r²SCAN with half a core hole run on amorphous InGaZnO4, O atom (neighbours Ga at 1.85 Å (which has 4 O), Zn at 2.01 Å (4 O), Ga at 2.09 Å (5 O), Zn at 2.21 Å (5 O); 3.75 Å from the defect) at an O vacancy (charge 0; the missing O was bonded to 2 In and 1 Zn; nearest metals In at 1.8 Å, In at 1.8 Å, Zn at 2.9 Å, Zn at 3.4 Å and Ga at 3.6 Å), 1 eV broadening, energy scale calibrated to ZnO's measured peak (remark: such values missed their lab check; a learned potential made the glass) finished: O K-edge absorption onset at a cross section of 0.25 Mb = 532.14 eV, O K-edge XAS centroid (528–548 eV) = 539.06 eV, position of the 1st of 3 absorption peaks at the O K edge = 534.5 eV, hν at the 2nd of 3 O K-edge absorption maxima = 539.1 eV, O K-edge XANES peak position (peak 3 of 3) = 546.7 eV
r²SCAN with half a core hole run on a-In-Ga-O (cation ratio In:Ga = 3:1), O atom (of a hydroxyl; neighbours In at 2.23 Å (which has 6 O), In at 2.25 Å (6 O), In at 2.36 Å (6 O); H at 0.989 Å; 0.99 Å from the defect) at interstitial H (charge +1; as a hydroxyl; nearest metals In at 2.6 Å, In at 2.7 Å, In at 2.8 Å, In at 2.9 Å and In at 3.0 Å), 1 eV broadening, energies calibrated against the measured ZnO peak (remark: such values missed their lab check; a learned potential made the glass; includes a lasting rearrangement of the glass) finished: O K-edge absorption onset at a cross section of 0.25 Mb = 532.94 eV, O K-edge XAS centroid (528–548 eV) = 539.90 eV, position of the 1st of 2 absorption peaks at the O K edge = 534.7 eV, hν at the 2nd of 2 O K-edge absorption maxima = 539.4 eV
r²SCAN with a full core hole run on Ga2O3 with an amorphous structure, O atom (neighbours Ga at 1.90 Å (which has 4 O), Ga at 2.00 Å (4 O), Ga at 2.12 Å (4 O), Ga at 2.14 Å (5 O); 2.28 Å from the defect) at an O vacancy (charge 0; the missing O was bonded to 3 Ga; nearest metals Ga at 1.5 Å, Ga at 1.7 Å, Ga at 2.0 Å, Ga at 2.8 Å and Ga at 3.1 Å), 1 eV broadening, energies calibrated against the measured ZnO peak (remark: such values missed their lab check; a learned potential made the glass) finished: O K-edge absorption onset at a cross section of 0.25 Mb = 532.57 eV, O K-edge XAS centroid (528–548 eV) = 538.45 eV, position of the 1st of 2 absorption peaks at the O K edge = 534.3 eV, hν at the 2nd of 2 O K-edge absorption maxima = 536.9 eV
r²SCAN with a full core hole run on amorphous In-Ga-Zn oxide (In:Ga:Zn = 1:2:1), O atom (neighbours Ga at 1.84 Å (which has 4 O), Ga at 1.86 Å (4 O), Zn at 1.89 Å (4 O); 2.48 Å from the defect) at an O vacancy (charge +2; the missing O was bonded to 3 Ga; nearest metals Ga at 2.5 Å, Ga at 2.7 Å, Ga at 3.3 Å, Zn at 3.3 Å and Zn at 3.4 Å), 1 eV broadening, energy scale calibrated to ZnO's measured peak (remark: such values missed their lab check; a learned potential made the glass; includes a lasting rearrangement of the glass) finished: O K-edge absorption onset at a cross section of 0.25 Mb = 532.93 eV, O K-edge XAS centroid (528–548 eV) = 538.86 eV, position of the 1st of 2 absorption peaks at the O K edge = 535.4 eV, hν at the 2nd of 2 O K-edge absorption maxima = 538.3 eV
LAK with a full core hole on r²SCAN geometries run on In2O3 with an amorphous structure, O atom (neighbours In at 2.08 Å (which has 5 O), In at 2.18 Å (6 O), In at 2.20 Å (5 O)), non-defective cell, melt-quench realization 1, spectrum broadened by 1 eV, photon energies calibrated using the experimental ZnO peak (remark: such values missed their lab check; a learned potential made the glass) finished: O K-edge absorption onset at a cross section of 0.25 Mb = 531.27 eV, O K-edge XAS centroid (528–548 eV) = 538.10 eV, position of the 1st of 2 absorption peaks at the O K edge = 533.0 eV, hν at the 2nd of 2 O K-edge absorption maxima = 538.6 eV
r²SCAN with a full core hole run on amorphous In-Ga-Zn-O (In:Ga:Zn = 1:3:2), random O atom, free of defects (remark: such values missed their lab check; a learned potential made the glass) finished: ⟨E_onset⟩ of the O K edge (mean of 32 sites, σ_abs = 0.25 Mb, broadening 1 eV, aligned to exp. ZnO peak) = 532.35 eV, lowest site-resolved O K-edge NEXAFS onset (32 sites, threshold of 0.25 Mb, spectra broadened by 1 eV and calibrated to the experimental peak of ZnO) = 531.23 eV, photon energy at which the O K-edge absorption cross-section rises to 0.25 Mb (highest of 32 sites, 1 eV broadening, calibrated on the experimental ZnO peak) = 533.34 eV, site-to-site variation in the oxygen K-edge onset (1σ, 32 sites) = 0.53 eV, O K-edge absorption onset averaged over the 8 sites bonded to 2 Ga and 1 Zn (0.25 Mb threshold, 1 eV broadening, calibrated to the measured ZnO peak) = 532.57 eV, arithmetic mean of the oxygen K-edge onsets of the 6 sites whose bonding environment is 3 Ga (defined at 0.25 Mb, 1 eV spectral broadening, energy axis calibrated with the measured ZnO peak) = 532.96 eV
r²SCAN with a full core hole run on amorphous In-Ga-Zn oxide (In:Ga:Zn = 2:1:1), O atom (neighbours Zn at 1.97 Å (which has 4 O), In at 2.13 Å (5 O), In at 2.19 Å (5 O), In at 2.22 Å (5 O)), defect-free, quenched sample 1, 1 eV broadening, energy scale calibrated to ZnO's measured peak (remark: such values missed their lab check; a learned potential made the glass) finished: O K-edge absorption onset at a cross section of 0.25 Mb = 532.14 eV, O K-edge XAS centroid (528–548 eV) = 538.07 eV, position of the 1st of 2 absorption peaks at the O K edge = 533.8 eV, hν at the 2nd of 2 O K-edge absorption maxima = 538.1 eV
r²SCAN with a full core hole run on amorphous In-Ga-Zn-O (In:Ga:Zn = 4:2:3), O atom (neighbours In at 2.05 Å (which has 4 O), In at 2.07 Å (6 O), In at 2.10 Å (5 O); 2.6 Å from the defect) at an O vacancy (charge 0; the missing O was bonded to 1 In, 1 Ga and 1 Zn; nearest metals Ga at 1.5 Å, Zn at 1.6 Å, In at 2.1 Å, In at 3.2 Å and In at 3.4 Å), 1 eV broadening, energies calibrated against the measured ZnO peak (remark: such values missed their lab check; a learned potential made the glass) finished: O K-edge absorption onset at a cross section of 0.25 Mb = 531.19 eV, O K-edge XAS centroid (528–548 eV) = 538.46 eV, position of the 1st of 4 absorption peaks at the O K edge = 532.6 eV, hν at the 2nd of 4 O K-edge absorption maxima = 536.0 eV, O K-edge XANES peak position (peak 3 of 4) = 538.0 eV, oxygen K-edge absorption peak energy (4th of 4 peaks) = 547.2 eV
r²SCAN with a full core hole run on amorphous In-Ga-Zn-O (In:Ga:Zn = 1:1:2), O atom (neighbours Zn at 1.94 Å (which has 3 O), Zn at 1.96 Å (4 O), Zn at 2.11 Å (4 O), Zn at 2.26 Å (4 O); 2.72 Å from the defect) at an O vacancy (charge 0; the missing O was bonded to 1 In, 1 Ga and 2 Zn; nearest metals Ga at 1.7 Å, Zn at 1.7 Å, In at 1.8 Å, Zn at 2.3 Å and In at 3.4 Å), 1 eV broadening, energies calibrated against the measured ZnO peak (remark: such values missed their lab check; a learned potential made the glass) finished: O K-edge absorption onset at a cross section of 0.25 Mb = 531.89 eV, O K-edge XAS centroid (528–548 eV) = 538.24 eV, position of the 1st of 2 absorption peaks at the O K edge = 533.3 eV, hν at the 2nd of 2 O K-edge absorption maxima = 541.9 eV
r²SCAN with half a core hole run on amorphous In-Ga-Zn-O (In:Ga:Zn = 1:1:4), O atom (neighbours Ga at 1.83 Å (which has 4 O), Zn at 1.92 Å (4 O), In at 2.28 Å (6 O)), defect-free quenched model 2 in its rearranged, lower-energy state, convolved with a 1 eV broadening function, energy axis calibrated on the observed ZnO peak (remark: such values missed their lab check; a learned potential made the glass) finished: O K-edge absorption onset at a cross section of 0.25 Mb = 531.55 eV, O K-edge XAS centroid (528–548 eV) = 538.77 eV, position of the 1st of 5 absorption peaks at the O K edge = 534.2 eV, hν at the 2nd of 5 O K-edge absorption maxima = 535.7 eV, O K-edge XANES peak position (peak 3 of 5) = 538.5 eV, oxygen K-edge absorption peak energy (4th of 5 peaks) = 540.2 eV
r²SCAN with half a core hole run on amorphous In-Ga-Zn-O (In:Ga:Zn = 3:1:1), O atom (neighbours Ga at 1.84 Å (which has 4 O), Zn at 1.97 Å (4 O), In at 2.21 Å (6 O)), non-defective cell, melt-quench realization 3, spectrum broadened by 1 eV, photon energies calibrated using the experimental ZnO peak (remark: such values missed their lab check; a learned potential made the glass) finished: O K-edge absorption onset at a cross section of 0.25 Mb = 531.84 eV, O K-edge XAS centroid (528–548 eV) = 538.91 eV, position of the 1st of 3 absorption peaks at the O K edge = 533.8 eV, hν at the 2nd of 3 O K-edge absorption maxima = 536.6 eV, O K-edge XANES peak position (peak 3 of 3) = 541.5 eV
r²SCAN with a full core hole run on amorphous In-Ga-Zn-O (In:Ga:Zn = 5:1:6), O atom (neighbours Zn at 1.91 Å (which has 4 O), In at 2.06 Å (5 O), In at 2.20 Å (6 O), Zn at 2.26 Å (5 O)), non-defective cell, melt-quench realization 2, spectrum broadened by 1 eV, photon energies calibrated using the experimental ZnO peak (remark: such values missed their lab check; a learned potential made the glass) finished: O K-edge absorption onset at a cross section of 0.25 Mb = 531.35 eV, O K-edge XAS centroid (528–548 eV) = 538.59 eV, position of the 1st of 3 absorption peaks at the O K edge = 534.8 eV, hν at the 2nd of 3 O K-edge absorption maxima = 537.9 eV, O K-edge XANES peak position (peak 3 of 3) = 540.7 eV